With r²SCAN on HSE06 geometries, we obtain for As_N-Fe_Ga in wurtzite GaN (P63mc, No. 186) (charge -1, spin 2, about C1 symmetry, nucleus: Ga with 4 N at 1.90 to 1.96 Å, 3.23 Å from the atom with the most spin) (remark: the isotropic part lacks core polarization; in a test radical the isotropic part was over 25% off the all-electron value) an isotropic hyperfine parameter a(⁶⁹Ga) of 13.4 MHz and a b(⁶⁹Ga) (axial hf term, A∥ = a + 2b) of 0.84 MHz. With r²SCAN on HSE06 geometries, we obtain for Ca_Ga-F_O in monoclinic Ga2O3 (charge +1, spin 1/2, on the O site with 3 Ga at a mean 1.91 Å and the Ga site with 6 O at a mean 2.00 Å, about C1 symmetry, nucleus: Ga with 4 O at 1.80 to 1.90 Å, 1.9 Å from the atom with the most spin) (remark: the isotropic part lacks core polarization; in a test radical the isotropic part was over 25% off the all-electron value) an isotropic hyperfine parameter a(⁶⁹Ga) of -74.0 MHz and a b(⁶⁹Ga) (axial hf term, A∥ = a + 2b) of 1.64 MHz. Calculations on the Fe_i defect in ZB GaAs (charge +1, spin 3/2, about C3v symmetry, nucleus: Ga with 4 As at 2.45 to 2.47 Å, 4.75 Å from the atom with the most spin, mean of 3 alike) with PBEsol on HSE06 geometries (remark: the isotropic part lacks core polarization) yield an isotropic hyperfine parameter a(⁶⁹Ga) of 11.6 MHz and a b(⁶⁹Ga) (axial hf term, A∥ = a + 2b) of 0.94 MHz. Calculations on the Rh_Ga defect in ZnGaInO4 (P2/m, No. 10) (Ga and Zn ordered in rows, charge -1, spin 1/2, about Cs symmetry, nucleus: Ga with 5 O at 1.87 to 2.15 Å, 5.51 Å from the atom with the most spin) with HSE (remark: rough, as it's sensitive to the k-mesh; the isotropic part lacks core polarization) yield an isotropic hyperfine parameter a(⁶⁹Ga) of 5.82 MHz and a b(⁶⁹Ga) (axial hf term, A∥ = a + 2b) of 0.46 MHz. With r²SCAN on HSE06 geometries, we obtain for Ga_Al-Cu_i in sapphire (Al2O3) (charge +3, spin 1, about C1 symmetry, nucleus: Ga with 6 O at 1.85 to 2.20 Å, part of the defect, 3.78 Å from the atom with the most spin) (remark: the isotropic part lacks core polarization; in a test radical the isotropic part was over 25% off the all-electron value) an isotropic hyperfine parameter a(⁶⁹Ga) of -2.58 MHz and a b(⁶⁹Ga) (axial hf term, A∥ = a + 2b) of 0.85 MHz. With r²SCAN on HSE06 geometries, we obtain for Ga_Zr-Ga_Zr in baddeleyite (ZrO2) (charge -1, spin 1/2, about C1 symmetry, nucleus: Ga with 4 O at 1.91 to 1.94 Å, part of the defect, 2.61 Å from the atom with the most spin) (remark: this charge is never the stable one; the isotropic part lacks core polarization; in a test radical the isotropic part was over 25% off the all-electron value) an isotropic hyperfine parameter a(⁶⁹Ga) of -46.4 MHz and a b(⁶⁹Ga) (axial hf term, A∥ = a + 2b) of -0.98 MHz. Calculations on Ag_Zn-Ga_Zn in zincite (ZnO) (charge +1, spin 1/2, about C1 symmetry, nucleus: Ga with 4 O at 1.83 to 1.87 Å, part of the defect, 3.53 Å from the atom with the most spin) with HSE (remark: the isotropic part lacks core polarization) yield an isotropic hyperfine parameter a(⁶⁹Ga) of -0.90 MHz and a b(⁶⁹Ga) (axial hf term, A∥ = a + 2b) of 0.28 MHz. With r²SCAN on HSE06 geometries, we obtain for Si_Ga-Vac_Ga in zinc-blende GaP (charge 0, spin 1, about Cs symmetry, nucleus: Ga with 4 P at 2.35 to 2.38 Å, 2.35 Å from the atom with the most spin, mean of 2 alike) (remark: the isotropic part lacks core polarization; in a test radical the isotropic part was over 25% off the all-electron value) an isotropic hyperfine parameter a(⁶⁹Ga) of -21.0 MHz and a b(⁶⁹Ga) (axial hf term, A∥ = a + 2b) of 1.54 MHz. With DD-PBE0 on HSE06 geometries, we obtain for Ga_Mg-Ga_Mg in rock-salt MgO (charge +1, spin 1/2, about C2v symmetry, nucleus: Ga with 6 O at 2.07 to 2.27 Å, part of the defect and with the most spin) (remark: this charge is never the stable one; the isotropic part lacks core polarization) an isotropic hyperfine parameter a(⁶⁹Ga) of 8164 MHz and a b(⁶⁹Ga) (axial hf term, A∥ = a + 2b) of 6.60 MHz. With PBEsol on HSE06 geometries, we obtain for Ga_Si-Co_i in diamond cubic Si (Fd-3m, No. 227) (charge 0, spin 1, about C3v symmetry, nucleus: Ga with 4 Si at 2.35 to 2.45 Å and 1 Co at 2.43 Å, part of the defect, 2.43 Å from the atom with the most spin) (remark: the isotropic part lacks core polarization) an isotropic hyperfine parameter a(⁶⁹Ga) of -8.76 MHz and a b(⁶⁹Ga) (axial hf term, A∥ = a + 2b) of -9.85 MHz.